| compound | space group | theory | net spin moment [μB/atom] |
|---|---|---|---|
| NaPS2 | Cc | HSE | 0.00 |